DFT results

Q: What does PBEsol on r2SCAN+rVV10 geometries give for a zero-bias MIM junction of FE Hf₀.₅Zr₀.₅O₂(001) (Pca2_1) with Mo(110) on both sides (8 cation planes thick, ordered alloy, bcc Mo strained to fit the film, abrupt single-domain model, polarization counted from cubic fluorite, with Al in place of the metal of the electrode's first plane at its top interface, at the bottom electrode) (remark: the same calculation in r2SCAN+rVV10 missed its lab check; an electrode reconstructed; includes any change in the interface's bonding)?
A: The ΔΦB for electrons (P away from electrode − P toward electrode) is -0.02 eV.